Simulation summary

Within HSE03, rhombohedral potassium metaniobate (R3̄) is found to have a calculated lowest direct bandgap of 5.334 eV.

orthorhombic Li₃Cl₂At (Imm2) (-1.2% biaxial strain in the (001) plane) was studied in rev-vdW-DF2, where its E_strain equals 0.266 meV/atom and its half-trace of the in-plane stress tensor (compression negative) equals -0.164 GPa.

cubic ScFe (Pm3̄m) was studied in PBEsol+DMFT, where its maximum long-time d-shell magnetic moment in the paramagnetic phase equals 1.218 μ_B, its maximum equal-time d-shell moment equals 2.080 μ_B and its m*/m_band equals 2.180.

orthorhombic Hg₂Cd₃S₂Te₃ (Imm2) (on the lattice of Hg2Zn3S2Te3) was studied in PBEsol (remark: without LO-TO splitting), where its maximum zone-center phonon frequency (no LO-TO splitting) equals 308 1/cm.

monoclinic SrZn₂F₆ (C2/m) (+2.4% biaxial strain in the (001) plane) was studied in vdW-DF-cx, where its volume per atom equals 15 Å³ per atom.

Within PBEsol, Co4AlIn2Ge (Pmmm) is found to have a lowest zone-centre optic mode frequency (negative when imaginary) of 68.45 1/cm.

Within OFR2, cubic CuRh₂Al (Fm3̄m) is found to have a DOS near EF (about ±0.2 eV) of 0.976 states/eV per atom and a ⟨vF⟩ of 3.513 10⁵ m/s.

Within rVV10, trigonal Hf₂SSe₂Te (P3m1) is found to have a DOS near EF (about ±0.2 eV) of 0.230 states/eV per atom.

KCu2VO4 (I-42m) was studied in PBEsol (remark: without LO-TO splitting), where its maximum zone-center phonon frequency (no LO-TO splitting) equals 716 1/cm.

rhombohedral MgCdZnSe₃ (R3m) was studied in LMBJ, where its CBM effective mass equals 0.22 mₑ.

Within PBEsol, cubic Hf₄GeC₃ (Pm3̄m) is found to have a volume per atom of 14 Å³ per atom.

Within r2SCAN, monoclinic Pb₆S₅ (C2/m) is found to have a distance from sulfur to the closest atom in its first coordination shell of 2.939 Å and a longest S–X distance (X = first-shell neighbor) of 3.000 Å.

Within r2SCAN, monoclinic In₃GaAsPSb₂ (Cm) (-1.5% biaxial strain in the (001) plane, other dimensions held) is found to have a lowest zone-centre optic mode frequency (negative when imaginary) of 35.43 1/cm.

tetragonal Ti₅Ag₃ (P4̄m2) was studied in PBEsol, where its volume per atom equals 16 Å³ per atom.

monoclinic SrPb₅Te₆ (C2/m) was studied in r²SCAN+rVV10+SOC, where its enthalpy of formation equals -0.7 eV atom⁻¹.

Within r²SCAN+D3(BJ), 1T-SiTe2 (P-3m1) (-1% uniaxial strain along [11-20]) is found to have a volume per atom of 28 Å³ per atom.

Zr4Cu (I4/mmm) was studied in PBEsol, where its elastic tensor component C33 equals 142.9 GPa, its elastic tensor component C44 equals 55.54 GPa, its ħω_p (directional average) equals 3.552 eV, its intraband plasma energy for polarisation parallel to the c axis equals 2.894 eV, its mean ρ0 × λ over crystal directions equals 16.34 10⁻¹⁶ Ω m² and its resistivity–mean free path product in the basal plane equals 13.70 10⁻¹⁶ Ω m².

Within r2SCAN, tetragonal SrAuBi (I4₁md) is found to have a density ρ of 8.815 g/cc, a mean nearest-neighbour (NN) spacing of 3.031 Å, a length of lattice vector a of 4.682 Å, a lattice parameter c of 16.96 Å and an average distance from the Au site to its 3 nearest neighbors of 2.766 Å.

trigonal LaSnSbO₆ (P312) was studied in r2SCAN, where its enthalpy of formation equals -2.4 eV atom⁻¹.

Within PBEsol, Mg2ZnO3 (P-3m1) (on the lattice of Mg2CdO3) is found to have a calculated lowest direct bandgap of 2.343 eV.

Within PBEsol, orthorhombic Rb₂K₃AgO₂Te (Pmm2) (+3% biaxial strain in the (100) plane, other dimensions held) is found to have an E_strain of 9.330 meV/atom and a half-trace of the in-plane stress tensor (compression negative) of 1.476 GPa.

Within r2SCAN, rhombohedral potassium azide (R3̄m) is found to have a CBM effective mass of 1.05 mₑ.

monoclinic K₂Li₄LaAcAs₄ (C2/m) was studied in PBEsol (remark: doubtful), where its total (electronic + ionic) dielectric constant equals 21.

orthorhombic CsAuMnTe₂ (Cmme) was studied in r2SCAN (remark: not the ground state), where its net magnetization equals 1.0 Bohr magnetons per atom.